Simulation summary

α-cristobalite SiO₂(101) terminated by 4.9 non-geminal single silanol groups per nm², reaction O-Ru(C5H5)* + H2O → O-Ru(OH)* + CpH (co-reactant's ligand exchange; following O-H* + RuCp2 → O-Ru(C5H5)* + CpH; the grafted Ru is bonded to one O and one OH of the surface), 1.63 nm² supercell; transition-state theory on rev-vdW-DF2//r²SCAN+rVV10 (remark: r2SCAN+rVV10 missed its lab check on barriers; a lower path may exist; a spin crossing wasn't calculated; the products lie above the transition state); log10 of the rate constant of crossing the barrier in s⁻¹ (from the adsorbed state, 400 °C): 4.3
otherwise H-covered Si(001) with a (2×1) reconstruction, reaction SiCl4(g) → SiCl3* + Cl* (dissociative adsorption) at the two atoms of one dimer (bare Si and bare Si), 2.36 nm² supercell; transition-state theory on rev-vdW-DF2//r²SCAN+rVV10 (remark: r2SCAN+rVV10 missed its lab check on barriers); log10 of the rate constant of crossing the barrier in s⁻¹ (from the adsorbed state, 800 °C): 10.6; log10 of the rate constant of crossing the barrier in s⁻¹ (from the adsorbed state, 1000 °C): 10.8
HfF₄(100) slab, ligand transfer F* + Al(CH3)3 → CH3* + AlF(CH3)2, which hands CH3 to a top Hf atom (originally bonded to 6 F), 1.52 nm² supercell; transition-state theory on ωB97M-V//r²SCAN+rVV10 (remark: r2SCAN+rVV10 missed its lab check on barriers; a higher saddle may lie on the way; the products lie above the transition state); log10 of the rate constant of crossing the barrier in s⁻¹ (from the adsorbed state, 150 °C): 11.6; log10 of the rate constant of crossing the barrier in s⁻¹ (from the adsorbed state, 250 °C): 11.8; log10 of the rate constant of crossing the barrier in s⁻¹ (from the adsorbed state, 350 °C): 12.0
otherwise clean Si(001)-2×1, with its top layer of Ge, reaction Si2H5* → SiH2* + SiH3* (decomposition of an adsorbed fragment; the group's SiH3 moves to a surface Ge atom that is three or more bonds from its site, and its Si atom bonds to a surface Ge atom that is two bonds from its site) at the two atoms of one dimer (Ge-Si2H5 and Ge-H), 2.36 nm² cell; transition-state theory on RPBE//r²SCAN+rVV10 (remark: r2SCAN+rVV10 missed its lab check on barriers; a lower path may exist; a state with two lone dangling bonds may have a lower, spin-polarized form); log10 of the rate constant of crossing the barrier in s⁻¹ (400 °C): -5.7; log10 of the rate constant of crossing the barrier in s⁻¹ (600 °C): -1.5; log10 of the rate constant of crossing the barrier in s⁻¹ (800 °C): 1.2; log10 of the rate constant of crossing the barrier in s⁻¹ (1000 °C): 3.0